DFT results

Ba2PdH4 in I4/mmm by DFT-PBEsol → lowest q = 0 optical phonon frequency ν_opt (minus sign if imaginary) 68.92 cm⁻¹
Sc3RuPt2 in P4/mmm by DFT-PBEsol → lowest q = 0 optical phonon frequency ν_opt (minus sign if imaginary) 77.09 cm⁻¹, basal-plane ρe-ph at 300 K 7.518 μΩ·cm, ρph(300 K) along c 10.43 μΩ·cm, electron-phonon coupling parameter 0.165, average distance an electron travels between collisions at 300 K 19.27 nm
Sr2LaRuO6 in P-1 by DFT-HSE06 (remark: not the ground state) → lowest q = 0 optical phonon frequency ν_opt (minus sign if imaginary) 72.35 cm⁻¹
Ti2CuAl in Pmmm by BEEF-vdW → lowest q = 0 optical phonon frequency ν_opt (minus sign if imaginary) 153.9 cm⁻¹